1. orthorhombic Cu2Ni3Co (Pmn2_1): r2SCAN bulk modulus 194 GPa
2. trigonal Cd2Mg2S3Te(11-20) surface (P3m1), 8.4 Å film: PBEsol electron affinity 3.77 eV
3. rhombohedral ordered Mg0.375Zn0.625O (R3m), Ca_Mg defect (site 3 of 3), 1 in 9: r2SCAN+SOC substitution energy 0.16 eV
4. TaOI2, 2D slab: r2SCAN lattice constant a 3.873 Å, lattice constant b 7.491 Å, height between the outermost atoms 4.626 Å
5. rhombohedral Ga4IrRu2Sr (R-3m), Sr_i (q = 0) defect, 32-atom cell: rev-vdW-DF2 density of states within about 0.4 eV of the Fermi level 0.539 states/eV per atom
6. monoclinic BaH2O7Cl2 (C2/c), Se_Cl defect, 1 in 4: PBEsol net spin moment of the cell 1 μB, largest spin moment on one atom 0.209 μB
7. Zr2Ti2CrN5 (I4mm), (110) surface, 6.6 Å film: HSE06 (remark: not the ground state; doubtful: it includes the strain energy of another functional's geometry) surface energy 1.13 J/m²
8. monoclinic ordered SnS0.5Se1.5 (Cm), 2D slab, 2 layers: HSE06+D3 calculated band gap 1.53 eV
9. rhombohedral ordered YTe0.5S0.5 (R3m): PBEsol density of states within about 0.2 eV of the Fermi level 0.175 states/eV per atom, mean Fermi velocity 3.302 10⁵ m/s, shear modulus (Hill average) 50.08 GPa, Young's modulus (Hill average) 125.2 GPa, elastic constant C11 133.3 GPa, elastic constant C12 45.43 GPa
10. galena (PbS) (Fm-3m), Cu_Pb defect, 25% Cu: HSE06 calculated widest gap near the Fermi level 0.347 eV, calculated gap between filled and empty levels 0.000 eV; vs measured: undoped PbS (Fm-3m): band gap = 0.4 eV (bulk)
11. FeCoPt4Ni2 (I4/mmm): EAM (force field) shear modulus (Hill average) 57.21 GPa, Young's modulus (Hill average) 157.8 GPa, elastic constant C11 282.4 GPa, elastic constant C12 189.4 GPa, elastic constant C13 199.9 GPa, elastic constant C33 230.5 GPa
12. Pt7Al (Fm-3m), Ge substituting for Al, 1 in 4: optB86b-vdW (remark: doubtful: it includes the strain energy of another functional's geometry) substitution energy 1.41 eV